{"formula": "HfVSe4", "case": "sheet, +4% biaxial strain in its plane", "xc": "DFT (LDA)", "work function φ [eV]": 5.7}
{"formula": "HfSnSe4", "case": "2D sheet", "xc": "vdW-DF2", "work function φ [eV]": 6.1}
{"formula": "vanadium disulfide", "case": "2D sheet, uniaxial strain ε_yy = +3%, y in-plane and ⊥ shortest lattice vector", "xc": "revPBE", "work function φ [eV]": 5.5}
{"formula": "ordered NbS1.5Se0.5", "case": "2D sheet, +4.8% in-plane biaxial strain", "xc": "DFT-r2SCAN", "work function φ [eV]": 6.2}
{"formula": "InGaSTe2", "case": "2D sheet", "xc": "DFT-PBEsol", "remark": "doubtful", "work function φ [eV]": 4.9}
{"formula": "germanium", "case": "2D sheet", "xc": "revPBE+D3(BJ)", "remark": "doubtful", "work function φ [eV]": 4.6}
{"formula": "NbWS2Se2", "case": "2D sheet", "xc": "DFT-PBE", "remark": "doubtful", "work function φ [eV]": 5.8}
{"formula": "VSe2", "case": "sheet, +1.6% biaxial strain in its plane", "xc": "DFT-HSE06", "remark": "not the ground state; doubtful: this k-mesh is coarse for a metal", "work function φ [eV]": 4.7}
{"formula": "HfSTe", "case": "2D sheet, -1.2% in-plane biaxial strain", "xc": "LDA+SOC", "remark": "doubtful", "work function φ [eV]": 4.9}
{"formula": "TiSn2Se6", "case": "2D sheet", "xc": "DFT-PBE", "work function φ [eV]": 5.7}
{"formula": "GeIn2Te4", "case": "2D sheet, -1.5% in-plane biaxial strain", "xc": "DFT-PBEsol", "work function φ [eV]": 5.1}
{"formula": "AlGaCdS4", "case": "sheet, on the lattice of AlGaMgS4", "xc": "DFT-HSE06", "remark": "doubtful: this k-mesh is coarse for a metal", "work function φ [eV]": 6.9}
{"formula": "TaWMoS6", "case": "2D sheet, +1.2% in-plane biaxial strain", "xc": "DFT-PBEsol", "work function φ [eV]": 5.8}
{"formula": "Cd4Te3Se", "case": "sheet", "xc": "DFT (LDA)", "work function φ [eV]": 5.0}
{"formula": "TaWS4", "case": "2D sheet, +3% in-plane biaxial strain", "xc": "DFT (LDA)", "work function φ [eV]": 6.3}
{"formula": "SnSeTe", "case": "2D sheet, using the MoSeTe cell parameters", "xc": "DFT-HSE06", "remark": "doubtful: this k-mesh is coarse for a metal", "work function φ [eV]": 5.7}